First-principles data

According to ωB97X-D3(BJ), gaseous GeF(hmds)⁺ (doublet, cation of: (bis(trimethylsilyl)amido)fluorogermanium) has a distance between the germanium and fluorine atoms of 1.743 angstrom, a distance between the germanium and nitrogen atoms of 1.972 angstrom and a F–Ge–N angle of 90 deg.

According to B3LYP-D4/C-PCM, the second transition state in the aqueous cleavage of the Ge-F bond of Ge(OH)3-F by HF (3 further explicit waters, etchant at 1 mol/L, associative path; at this point: Ge-F breaks and H transfer) has an interatomic distance r(Ge-F) for the bond to the departing group of 2.563 angstrom and an absolute value of the imaginary frequency of 80 1/cm.